Q: What does DFT (r2SCAN) give for a neutral In vacancy (6-fold site) in CdInGaO4 (space group No. 8) (28-atom simulation cell)?
A: The average outward breathing displacement of the defect's nearest neighbours is 0.153 Å and the largest displacement of a host atom is 0.273 Å.

Task: estimate the DFT (r2SCAN) result for a neutral Y vacancy in YAu2Si2 (space group No. 139) (25-atom simulation cell).
Answer: average outward breathing displacement of the defect's nearest neighbours -0.005 Å and largest displacement of a host atom 0.037 Å

Q: What does DFT (PBEsol) give for a neutral Hf vacancy in CoHfF6 (space group No. 148) (32-atom simulation cell)?
A: The average outward breathing displacement of the defect's nearest neighbours is 0.325 Å and the largest displacement of a host atom is 0.365 Å.

Task: estimate the DFT (r2SCAN) result for a neutral Ti vacancy in Ti3Cu (space group Pm-3n) (32-atom cell).
Answer: average outward breathing displacement of the defect's nearest neighbours -0.047 Å and largest displacement of a host atom 0.487 Å

Q: What does DFT (r2SCAN) give for a neutral As vacancy (site 1 of 2) in Y8GeAs4S3 (space group No. 166) (32-atom simulation cell)?
A: The average outward breathing displacement of the defect's nearest neighbours is 0.029 Å and the largest displacement of a host atom is 0.031 Å.

Task: estimate the DFT (r2SCAN) result for neutral antisite Mg on the Zn sublattice (site 1 of 2) in MgZn3Si2O8 (space group No. 5) (28-atom simulation cell).
Answer: average outward breathing displacement of the defect's nearest neighbours -0.006 Å and largest displacement of a host atom 0.019 Å

Task: estimate the DFT (r2SCAN) result for a neutral Zn-on-In antisite in Hf4ZnInN2 (space group P-6m2) (32-atom cell).
Answer: average outward breathing displacement of the defect's nearest neighbours -0.019 Å and largest displacement of a host atom 0.050 Å

Task: estimate the DFT (r2SCAN) result for a neutral O vacancy (site 2 of 2) in BaZnO2 (space group Cmcm) (32-atom cell).
Answer: average outward breathing displacement of the defect's nearest neighbours -0.199 Å and largest displacement of a host atom 0.236 Å

Task: estimate the DFT (r2SCAN) result for neutral antisite Sc on the Y sublattice in YScInAl (space group No. 99) (32-atom simulation cell).
Answer: average outward breathing displacement of the defect's nearest neighbours -0.039 Å and largest displacement of a host atom 0.064 Å

Q: What does DFT (r2SCAN) give for a neutral Ge vacancy (next to 4 Ni, 4 Pd and 1 Si) in PdNi2Ge2Si (space group No. 99) (24-atom simulation cell)?
A: The average outward breathing displacement of the defect's nearest neighbours is -0.466 Å and the largest displacement of a host atom is 2.813 Å.

Q: What does DFT (r2SCAN) give for a neutral O vacancy (5-fold site) in LaBiRu2O6 (space group No. 146) (30-atom simulation cell)?
A: The average outward breathing displacement of the defect's nearest neighbours is -0.103 Å and the largest displacement of a host atom is 0.720 Å.

Task: estimate the DFT (r2SCAN) result for neutral antisite Bi on the P sublattice in Ba5Bi2P (space group No. 2) (32-atom simulation cell).
Answer: average outward breathing displacement of the defect's nearest neighbours 0.214 Å and largest displacement of a host atom 0.346 Å

Q: What does DFT (r2SCAN) give for a neutral Sr vacancy in SrPdRhGe2 (space group No. 119) (25-atom simulation cell)?
A: The average outward breathing displacement of the defect's nearest neighbours is -0.011 Å and the largest displacement of a host atom is 0.042 Å.

Q: What does DFT (r2SCAN) give for a neutral Pt vacancy in Mg4Rh2PtAu (space group No. 166) (32-atom simulation cell)?
A: The average outward breathing displacement of the defect's nearest neighbours is -0.054 Å and the largest displacement of a host atom is 0.082 Å.

Q: What does DFT (r2SCAN) give for a neutral In vacancy (site 6 of 7) in In7P4As2Sb (space group No. 8) (42-atom simulation cell)?
A: The average outward breathing displacement of the defect's nearest neighbours is -0.195 Å and the largest displacement of a host atom is 0.472 Å.

Q: What does DFT (r2SCAN) give for a neutral Ni vacancy in Ni3Ga7 (space group Im-3m) (40-atom cell)?
A: The average outward breathing displacement of the defect's nearest neighbours is -0.021 Å and the largest displacement of a host atom is 0.081 Å.

Task: estimate the DFT (r2SCAN) result for a neutral Zr vacancy (14-fold site) in Zr5Al2Sn (space group No. 69) (32-atom simulation cell).
Answer: average outward breathing displacement of the defect's nearest neighbours -0.003 Å and largest displacement of a host atom 0.080 Å

Q: What does DFT (r2SCAN) give for a neutral Ge vacancy (4-fold site) in La2Rh4AlGe3 (space group No. 115) (30-atom simulation cell)?
A: The average outward breathing displacement of the defect's nearest neighbours is -0.652 Å and the largest displacement of a host atom is 0.654 Å.

Task: estimate the DFT (r2SCAN) result for neutral antisite La on the Ag sublattice in La2AgGa2 (space group No. 12) (30-atom simulation cell).
Answer: average outward breathing displacement of the defect's nearest neighbours 0.145 Å and largest displacement of a host atom 0.325 Å

Task: estimate the DFT (r2SCAN) result for neutral antisite Pd on the Ni sublattice in Pt4Pd3Ni (space group No. 12) (32-atom simulation cell).
Answer: average outward breathing displacement of the defect's nearest neighbours 0.033 Å and largest displacement of a host atom 0.051 Å

Q: What does DFT (PBEsol) give for a neutral Y vacancy (site 3 of 3) in MgY5Sc4 (space group No. 123) (40-atom simulation cell)?
A: The average outward breathing displacement of the defect's nearest neighbours is -0.036 Å and the largest displacement of a host atom is 0.141 Å.

Q: What does DFT (r2SCAN) give for a neutral Te-on-Zn antisite (next to 4 Te) in Zn2SeTe (space group Pmm2) (24-atom cell)?
A: The average outward breathing displacement of the defect's nearest neighbours is 0.313 Å and the largest displacement of a host atom is 0.598 Å.

Q: What does DFT (r2SCAN) give for a neutral Mg vacancy in CaMg4Sn3 (space group No. 123) (32-atom simulation cell)?
A: The average outward breathing displacement of the defect's nearest neighbours is -0.100 Å and the largest displacement of a host atom is 0.215 Å.

Task: estimate the DFT (r2SCAN) result for neutral antisite Ag on the Al sublattice (next to 5 Ag, 6 Al and 1 Cu) in Ag3Cu2Al5 (space group No. 8) (30-atom simulation cell).
Answer: average outward breathing displacement of the defect's nearest neighbours 0.016 Å and largest displacement of a host atom 0.102 Å

Q: What does DFT (r2SCAN) give for a neutral Hf-on-Zr antisite (site 1 of 5) in HfZr12Zn3 (space group P4/mmm) (32-atom cell)?
A: The average outward breathing displacement of the defect's nearest neighbours is -0.011 Å and the largest displacement of a host atom is 0.024 Å.

Task: estimate the DFT (r2SCAN) result for a neutral Pt-on-Te antisite in PtSnTe (space group Pca21) (24-atom cell).
Answer: average outward breathing displacement of the defect's nearest neighbours -0.067 Å and largest displacement of a host atom 0.233 Å

Task: estimate the DFT (r2SCAN) result for a neutral C vacancy in Nb2CuC MAX phase (32-atom simulation cell).
Answer: average outward breathing displacement of the defect's nearest neighbours -0.023 Å and largest displacement of a host atom 0.330 Å

Task: estimate the hybrid DFT (HSE06) result for a neutral S vacancy (site 3 of 3) in Hg2Zn2S3Se (space group No. 6) (32-atom simulation cell).
Answer: average outward breathing displacement of the defect's nearest neighbours -0.322 Å and largest displacement of a host atom 0.767 Å

Q: What does DFT (r2SCAN) give for neutral antisite Sb on the Se sublattice in La4SbP2Se (space group No. 10) (32-atom simulation cell)?
A: The average outward breathing displacement of the defect's nearest neighbours is 0.035 Å and the largest displacement of a host atom is 0.044 Å.

Task: estimate the DFT (r2SCAN) result for neutral antisite Cl on the At sublattice in Cs2PbCl2At2 (space group No. 139) (35-atom simulation cell).
Answer: average outward breathing displacement of the defect's nearest neighbours -0.080 Å and largest displacement of a host atom 0.197 Å

Task: estimate the DFT (r2SCAN) result for a neutral Sr vacancy in SrHf2N3 (space group No. 71) (30-atom simulation cell).
Answer: average outward breathing displacement of the defect's nearest neighbours 0.122 Å and largest displacement of a host atom 0.208 Å

Task: estimate the DFT (PBEsol) result for a neutral O vacancy (next to 4 Li and 2 Np) in Li4NpO5 (space group I4/m) (30-atom cell).
Answer: average outward breathing displacement of the defect's nearest neighbours 0.121 Å and largest displacement of a host atom 0.200 Å